the transition state of the gas-phase ligand exchange Ir(acac)(CO)2 + AlCl3 → IrCl(CO)2 + Al(acac)Cl2, singlet path, step 1 of 2; acac: acetylacetonate | ωB97X-D3(BJ) | Ir–O separation for the bond that undergoes scission in the reaction: 2.08 Å | Mayer bond order (MBO) of the Ir–O bond cleaved during the reaction: 0.45 | Al–Cl separation for the bond that undergoes scission in the reaction: 2.17 Å | Mayer bond order (MBO) of the Al–Cl bond cleaved during the reaction: 0.91 | Ir–Cl distance (bond formed in the reaction): 2.65 Å | bond order (Mayer) of the Ir–Cl bond formed on going from reactants to products: 0.29
gaseous IrO2F, name: fluorodioxoiridium | ωB97X-D3(BJ) | center-to-ligand Ir-O separation: 1.667 Å | distance between the iridium and fluorine atoms: 1.872 Å | angle between the Ir–F and Ir–O bonds: 113 ° | bond angle ∠(O–Ir–O): 133 °
gaseous Ir(OMe), name: methoxoiridium | ωB97X-D3(BJ) | distance between the iridium and oxygen atoms: 1.854 Å
the gas-phase protolysis Ir(MeCp)(chd) + CH3OH → Ir(CH3O)(chd) + MeCpH, MeCpH: 1-methylcyclopentadiene, chd: 1,3-cyclohexadiene | ωB97X-D3(BJ) | r_Ir–O (new bond in product 1): 1.88 Å | Mayer bond order of the first product's new iridium–oxygen bond: 0.93 | Hirshfeld charge of Ir in the first product: 0.20 e | r(H–C) for the bond formed in the second product: 1.11 Å | Mayer bond order (MBO) of the newly formed H–C bond in the second product: 0.92
transition state of the gas-phase ligand exchange Ir(acac)(cod) + Si2H6 → IrH(cod) + CH3C(O)CHC(CH3)OSiH2SiH3, singlet path, step 1 of 2; acac: acetylacetonate, cod: 1,5-cyclooctadiene | ωB97X-D3(BJ) | Ir–O separation for the bond that undergoes scission in the reaction: 2.07 Å | Mayer bond order (MBO) of the Ir–O bond cleaved during the reaction: 0.73 | Si–H separation for the bond that undergoes scission in the reaction: 1.52 Å | Mayer bond order (MBO) of the Si–H bond cleaved during the reaction: 0.78 | Ir–H distance (bond formed in the reaction): 1.97 Å | bond order (Mayer) of the Ir–H bond formed on going from reactants to products: 0.17
gaseous IrOCl⁺, doublet, cation of: chlorooxoiridium | ωB97X-D3(BJ) | distance between the iridium and oxygen atoms: 1.620 Å | distance between the iridium and chlorine atoms: 2.112 Å | angle between the Ir–Cl and Ir–O bonds: 145 °
the gas-phase protolysis IrCp(CO)2 + HCOOH → Ir(HCOO)(CO)2 + CpH | ωB97X-D3(BJ) | r_Ir–O (new bond in product 1): 2.12 Å | Mayer bond order of the first product's new iridium–oxygen bond: 0.88 | Hirshfeld charge of Ir in the first product: 0.12 e | r(H–C) for the bond formed in the second product: 1.11 Å | Mayer bond order (MBO) of the newly formed H–C bond in the second product: 0.92
gaseous IrOF⁻, doublet, anion of: fluorooxoiridium | ωB97X-D3(BJ) | distance between the iridium and oxygen atoms: 1.704 Å | distance between the iridium and fluorine atoms: 1.915 Å | angle between the Ir–F and Ir–O bonds: 180 °